[MS2] SiC₇ (space group P4̄2m, tetragonal), neutral V_Si center, -1% biaxial strain in the (001) plane, 32-atom supercell: total spin magnetic moment of the cell = 2 μ_B, maximum local spin moment = 0.180 μ_B